crystal; symmetry; system; theory; calculated energy gap [eV]
CsInSe (cesium indium selenide); C2/m, no. 12; -; TPSSh; 1.6
AgCuCdSiSe₄; I4̄, no. 82; uniaxial [110] strain of +3.6%; HSE06 hybrid DFT; 1.2
Ga2AlBP4; Amm2; -; HSE06 hybrid DFT; 1.7
La-Ni-Zn compound La₂NiZn; Amm2, no. 38; P = 4.5 GPa; HSE06 hybrid DFT; 0.0